Calculated properties

When CuPd<sub>2</sub>Mg<sub>4</sub> (R-3m, #166) is calculated with r²SCAN, the B<sub>0</sub> is 75 GPa.